SrTl₂AsP in No. 1 | DFT (r2SCAN) | mixing energy relative to SrTl₂As₂ and SrTl₂P₂ in the R-3m structure 2.340 meV per atom
Sr3Tl6As4P2 in P-1 | DFT (r2SCAN) | mixing energy relative to SrTl₂As₂ and SrTl₂P₂ in the R-3m structure 1.843 meV per atom